Mg2SnSiAs4 [I-4, #82] by HSE06 => CBM effective mass 0.13 m_0
MgSi2O5 [Cmcm, #63] by HSE12s => CBM effective mass 0.46 m_0
InSbS [Cm, #8] by TASK => CBM effective mass 0.28 m_0
caesium lead bromide [Cmcm, #63] by r2SCAN (remark: doubtful: the result may have an error that comes from the set-up or the analysis) => CBM effective mass 0.58 m_0
lead(II) titanate [P21/m, #11] by rVV10 (remark: doubtful) => CBM effective mass 1.10 m_0
BaSiSe3 [C2/m, #12] by LDA => CBM effective mass 0.73 m_0
InPbClI2 [Cmcm, #63], two-dimensional structure, thickness of 2 layers by rVV10 => CBM effective mass 0.53 m_0
AcScTeO6 [P312, #149] by PBEsol => CBM effective mass 0.52 m_0
In2MnTeO8 [Cmmm, #65] by r2SCAN => CBM effective mass 1.08 m_0
SnGe4S2Te3 [R3m] by SOGGA => CBM effective mass 0.34 m_0
Cu2AgInTiSe4 [P-42m, #111] by rMS-RPBEl => CBM effective mass 0.80 m_0
W2SeTe3 [P2/m] by r2SCAN+rVV10 => CBM effective mass 0.48 m_0
InGa3TeSe3 [Cm, #8], two-dimensional structure, 1 monolayer by HISS => CBM effective mass 0.17 m_0
Cs3RbLi2Sb2 [Pm, #6] by PBEsol => CBM effective mass 0.18 m_0
ordered Cd0.8Hg0.2S [Imm2, #44] by PBEsol => CBM effective mass 0.08 m_0
MgCdZn3Te5 [Imm2] by MS2 => CBM effective mass 0.12 m_0
ordered InSe0.75S0.25 [P2/m, #10], two-dimensional structure, thickness of 2 layers by rVV10 => CBM effective mass 0.16 m_0
bromine(I) chloride [Cmcm, #63] by PBEsol+D3(BJ) => CBM effective mass 1.30 m_0
Ga4GeSb2Te [I-42m] by r2SCAN => CBM effective mass 0.03 m_0
gold(III) phosphate [C2/c, #15] by HSE06 => CBM effective mass 4.14 m_0
Rb2AgCoCl6 [P-3m1, #164] by PBEsol+U (remark: doubtful) => CBM effective mass 2.09 m_0
HgHI [P1, #1], two-dimensional structure, thickness of 2 layers by rev-vdW-DF2 => CBM effective mass 0.29 m_0
Mg3Cd2BeS3Te3 [Cm, #8] by PBEsol => CBM effective mass 0.19 m_0
Cs2NaLiGe2F12 [C2, #5] by optB88-vdW => CBM effective mass 0.62 m_0